crystal & system & functional & remark & result \\
\hline
subsurface interstitial S under the Nb(110) surface & 1.6 S atoms/nm², most stable site 2.15 to 4.3 Å deep & BEEF-vdW on rescaled rev-vdW-DF2 geometries & the same calculation in rev-vdW-DF2 missed its lab check on pure metals & E$_{abs}$ (S reference: H$_{2}$S(g) − H$_{2}$(g), exothermic if < 0) -0.33 eV; energy with respect to surface-adsorbed S 2.88 eV \\
subsurface interstitial B under the Ru(10-10) surface & 1.4 B atoms/nm², most stable site 2.15 to 4.3 Å deep & RPBE on rescaled rev-vdW-DF2 geometries & the same calculation in rev-vdW-DF2 missed its lab check on pure metals & ΔE$_{abs}$ for BH$_{3}$(g) → B(abs) + 3/2 H$_{2}$(g) (negative if exothermic) 0.06 eV; energy with respect to surface-adsorbed B 1.16 eV \\
interstitial O atom in the subsurface layers of the Si/Ti-terminated Ti$_{5}$Si$_{3}$(0001) slab & O areal density 2.1 nm⁻², energetically preferred site between 2.15 and 4.3 Å deep & BEEF-vdW on rescaled rev-vdW-DF2 geometries & the same calculation in rev-vdW-DF2 missed its lab check on pure metals & E$_{abs}$ (O reference: H$_{2}$O(g) − H$_{2}$(g), exothermic if < 0) -3.22 eV; energy with respect to surface-adsorbed O -0.23 eV \\
interstitial B atom in the subsurface layers of the Co/Si-terminated CoSi$_{2}$(110) slab & 1.2 × 10¹⁴ B atoms/cm², most stable position down to a depth of 2.15 Å & BEEF-vdW on rescaled rev-vdW-DF2 geometries & the same calculation in rev-vdW-DF2 missed its lab check on pure metals; a host atom moved far off its site & ΔE$_{abs}$ for BH$_{3}$(g) → B(abs) + 3/2 H$_{2}$(g) (negative if exothermic) -0.01 eV; energy with respect to surface-adsorbed B 0.07 eV \\